Calculated properties

GGA-PBE run on PbCdSe₂ (R3m) finished: directionally averaged hole effective mass (harmonic mean) = 0.633 mₑ